{"formula": "Fe2ScTi", "sg": "Cmcm", "xc": "DFT-PBEsol", "ρ [g/cm^3]": 6.36, "decomposition energy (negative if stable) [meV/atom]": 104, "N(E_F) [per eV per atom]": 0.86}
{"formula": "LiMn3V2Te6", "sg": "P-31m", "xc": "r2SCAN+rVV10", "ρ [g/cm^3]": 6.16, "decomposition energy (negative if stable) [meV/atom]": 28, "crystal binding energy relative to isolated atoms [eV atom⁻¹]": 3.69, "N(E_F) [per eV per atom]": 0.55}
{"formula": "Cu4O4Ta", "sg": "P2", "xc": "DFT-r2SCAN", "ρ [g/cm^3]": 7.17, "decomposition energy (negative if stable) [meV/atom]": 51, "crystal binding energy relative to isolated atoms [eV atom⁻¹]": 5.29, "N(E_F) [per eV per atom]": 0.03}
{"formula": "Fe6Nb2Sn3Ti", "sg": "Immm", "xc": "DFT-r2SCAN", "ρ [g/cm^3]": 8.67, "decomposition energy (negative if stable) [meV/atom]": 59, "crystal binding energy relative to isolated atoms [eV atom⁻¹]": 4.67, "N(E_F) [per eV per atom]": 0.51}